First-principles data

According to r²SCAN+rVV10, C₁₂H₇BrN₂O₂S (space group P1̄, no. 2) has a mean atoms-in-molecules (AIM) charge on C of 0.33 e, a mean atoms-in-molecules (AIM) charge on H of 0.09 e, a mean atoms-in-molecules (AIM) charge on O of -1.20 e, a mean atoms-in-molecules (AIM) charge on N of -1.27 e, a mean atoms-in-molecules (AIM) charge on S of 0.36 e and a mean atoms-in-molecules (AIM) charge on Br of 0.03 e.
According to r²SCAN, ordered TiCoIrGa₀.₅Al₀.₅ (space group P4̄m2, no. 115) has a shear modulus G of 98.3 GPa, an elastic modulus of 255 GPa, a transverse contraction ratio of 0.30, a density of 10.7 g/cm³, an incompressibility K of 210 GPa and a universal anisotropy index A^U of 0.64.
At the r²SCAN level, C1 Ge1 Ta1 V1 (space group P6₃mc, no. 186) shows a D(E_F) of 0.38 per eV per atom.
According to r²SCAN with spin–orbit coupling, C₆H₆BrCdNO₃ (space group P1̄, no. 2) has a valence-band spin splitting Δ_v of 0.00 meV, a k-linear spin-splitting coefficient of the valence band of 0.00 eV Å, a spin-splitting energy ΔE (CB) of 0.00 meV and a k-linear conduction-band spin-splitting coefficient of 0.00 eV Å.
According to r²SCAN, C2 Fe2 Sc1 (space group Fddd, no. 70) has a logarithmic volume derivative of the magnetic moment of 11.6 and an incompressibility K of 244 GPa.
At the r²SCAN+U level, C1 Co1 Li3 O7 P1 (space group P2₁/m, no. 11) shows a mean atoms-in-molecules (AIM) charge on Li of 0.91 e, a mean atoms-in-molecules (AIM) charge on Co of 1.45 e, a mean atoms-in-molecules (AIM) charge on C of 2.35 e, a mean atoms-in-molecules (AIM) charge on P of 3.87 e and a mean atoms-in-molecules (AIM) charge on O of -1.49 e.
At the r²SCAN+rVV10 level, CsThSe2F (space group P21/m) shows an average volume of cesium atoms by Bader partitioning of 38.7 Å3, an average volume of thorium atoms by Bader partitioning of 21.8 Å3, an average volume of selenium atoms by Bader partitioning of 42.6 Å3 and an average volume of fluorine atoms by Bader partitioning of 17.9 Å3.
According to r²SCAN, IrPd3 (space group I4/mmm) has an ε_2^inter(0.5 eV) of 119, an ε_2^inter(0.75 eV) of 153, an ε_2^inter(1 eV) of 104, an ε_2^inter(1.25 eV) of 60, an ε_2^inter(1.5 eV) of 40 and an ε_2^inter(2 eV) of 27.
According to r²SCAN, Ni5Zn2Sb (space group I4/mmm) has a 5p-projected electron count per Sb site in the occupied bands of 3.6 and a centroid of the occupied Sb 5p PDOS (E_F = 0) of -5.26 eV.
According to r²SCAN+rVV10, In1 S2 Sb1 (space group R3̄m, no. 166) has a dip position in the reflection spectrum of 740 nm and a reflectance at the local minimum of the reflection spectrum of 30 %.
At the r²SCAN+rVV10 level, platinum ditelluride (PtTe₂) (space group Cmcm, no. 63) shows an ε_2^inter(0.5 eV) of 15, an ε_2^inter(0.75 eV) of 22, an ε_2^inter(1 eV) of 29, an ε_2^inter(1.25 eV) of 34, an ε_2^inter(1.5 eV) of 33 and an ε_2^inter(2 eV) of 21.
According to r²SCAN, Co1 La1 Y3 (space group Pm3̄m, no. 221) has a D(E_F) of 1.17 per eV per atom.
At the r²SCAN+rVV10 level, ordered KI₀.₅Cl₀.₅ (space group R3̄m, no. 166) shows a magnitude of the I quadrupole coupling constant of 94.8 MHz, a max. NQR freq. (I) of 28.4 MHz, a principal component of the electric field gradient at the chlorine site of -1.22 ×10²¹ V/m², a (V_xx − V_yy)/V_zz at the Cl site of 0.00, a magnitude of the Cl quadrupole coupling constant of 2.41 MHz and a max. NQR freq. (Cl) of 1.21 MHz.
At the r²SCAN with spin–orbit coupling level, KScCl4 (space group Pbcn) shows a valence-band spin splitting Δ_v of 0.00 meV, a k-linear spin-splitting coefficient of the valence band of 0.00 eV Å, a spin-splitting energy ΔE (CB) of 0.00 meV and a k-linear conduction-band spin-splitting coefficient of 0.00 eV Å.
At the r²SCAN level, La2 Rh3 Y2 (space group I2₁3, no. 199) shows a principal component of the electric field gradient at the lanthanum site of -6.11 ×10²¹ V/m², a (V_xx − V_yy)/V_zz at the La site of 0.00, a magnitude of the La quadrupole coupling constant of 30.4 MHz, a max. NQR freq. (La) of 6.52 MHz, a principal component of the electric field gradient at the yttrium site of 0.61 ×10²¹ V/m² and a (V_xx − V_yy)/V_zz at the Y site of 0.00.
At the r²SCAN level, SrRh2SiP (space group I4mm) shows an ε_2^inter(3 eV) of 11 and an ε_2^inter(5 eV) of 6.3.